{"formula": "ordered Sn₀.₅Ge₀.₅Te", "sg": "No. 123", "xc": "DFT (PBEsol)", "VRH shear modulus G [GPa]": 37.53, "Young's modulus E in the Hill approximation [GPa]": 90.58, "energy of mixing ΔE_mix (reference states: SnTe and GeTe, both in space group Fm-3m) [meV atom⁻¹]": 34.77}
{"formula": "SnHfGeSiO₈", "sg": "No. 47", "xc": "r2SCAN meta-GGA", "VRH shear modulus G [GPa]": 117.7, "Young's modulus E in the Hill approximation [GPa]": 303.8, "ν_VRH": 0.291, "polycrystalline P-wave velocity [km s⁻¹]": 7.617, "transverse acoustic velocity vT in polycrystalline form [km s⁻¹]": 4.134, "θD from the mean sound velocity [K]": 625.7}
{"formula": "ordered HgSe₀.₈Te₀.₂", "sg": "No. 119", "xc": "MACE-MPA-0 (machine-learned potential)", "VRH shear modulus G [GPa]": 13.76, "Young's modulus E in the Hill approximation [GPa]": 36.93, "C11 [GPa]": 63.53, "C12 [GPa]": 21.15, "C13 [GPa]": 34.05, "C33 [GPa]": 45.90}
{"formula": "Al₄BAs₄Sb", "sg": "No. 8", "xc": "PBE+D4", "VRH shear modulus G [GPa]": 44.16, "Young's modulus E in the Hill approximation [GPa]": 110.8, "ν_VRH": 0.255, "empirically predicted hardness HV [GPa]": 6.668}